HSE run on Nb_Hf defect near the interface between amorphous HfO2 and the amorphous SiO2 beneath it, 0.2 Å into the amorphous HfO2 from interface 2, at a site bonded to 7 O (remark: one site in one model; a metastable level; the glass itself may hold the carrier; not converged with the cell's size; this method missed its lab check) finished: trap energy ET − EV for the -1/-2 transition, with respect to the a-HfO2 valence band = 4.74 eV, depth of the (-1/-2) defect level below the conduction band edge of amorphous HfO2 = 0.81 eV, trap energy ET − EV for the -1/-2 transition, with respect to the a-SiO2 valence band = 5.21 eV, depth of the (-1/-2) defect level below the conduction band edge of amorphous SiO2 = 2.26 eV